Calculated properties

Ga$_{2}$InMn$_{2}$ [Cmmm, no. 65] was studied in HISS (remark: not the ground state; doubtful: it relaxed to a cell whose proportions differ from the given one's by over 8%), where its calculated energy band gap equals 0.00 eV.